ZrTe₅ in Cmcm, -3% biaxial strain in (001), no Poisson relaxation
functional: SCAN+rVV10
E(ε) − E(0): 12.52 meV/atom
half-trace of the in-plane stress tensor (compression negative): -2.144 GPa

La₃Pd₂Ge₄ in C2/m, uniaxial [010] strain of +1%, laterally clamped
functional: MACE-MPA-0 (machine-learned potential)
E(ε) − E(0): 0.906 meV/atom
tension-positive uniaxial stress: 1.223 GPa